Q: What does PBEsol0 give for orthorhombic perovskite barium metatitanate?
A: The theoretical energy gap is 4.27 eV.
Experiment gives BaTiO3 (tetragonal, P4mm) a band gap of 3.3 eV.